DFT results

Al4PN3 in R3m by PET-OMat-S (machine-learned potential) => bulk modulus 140 GPa